DFT results

Compound; Space group; Functional; Formation energy [eV atom⁻¹]
BaAl2SiSn; P3m1; PBEsol; -0.27